Computed values

1. Ga<sub>3</sub>PdSr<sub>2</sub>Zn<sub>4</sub> in P-4m2: DFT (r2SCAN) bulk modulus B<sub>0</sub> 64 GPa
2. BaAg8Zn4 in I4/mmm: DFT (r2SCAN) bulk modulus B<sub>0</sub> 78 GPa
3. AlPPt<sub>5</sub> in P4/mmm: DFT (r2SCAN) bulk modulus B<sub>0</sub> 241 GPa
4. Al<sub>3</sub>BaIr<sub>2</sub> in Cmcm: DFT (r2SCAN) bulk modulus B<sub>0</sub> 111 GPa
5. Ca<sub>2</sub>CuP<sub>3</sub>Pt<sub>7</sub> in I-4m2: DFT (r2SCAN) bulk modulus B<sub>0</sub> 166 GPa
6. Al<sub>3</sub>MnRu<sub>2</sub>Ti<sub>3</sub> in P-62m: DFT (r2SCAN) bulk modulus B<sub>0</sub> 172 GPa
7. Ba2CeCu2Te5 in C2/m: r2SCAN+rVV10 bulk modulus B<sub>0</sub> 40 GPa
8. NbPtRuZn in I-4m2: DFT (r2SCAN) bulk modulus B<sub>0</sub> 233 GPa
9. Ag<sub>4</sub>BaIn<sub>2</sub> in I4/mcm: DFT (r2SCAN) bulk modulus B<sub>0</sub> 63 GPa
10. In<sub>3</sub>La<sub>7</sub> in Immm: DFT (r2SCAN) bulk modulus B<sub>0</sub> 42 GPa
11. B<sub>2</sub>Co<sub>5</sub>Nb<sub>3</sub> in P4/mbm: DFT (r2SCAN) bulk modulus B<sub>0</sub> 241 GPa
12. Ge<sub>2</sub>MoV<sub>6</sub> in C2/m: DFT (r2SCAN) bulk modulus B<sub>0</sub> 201 GPa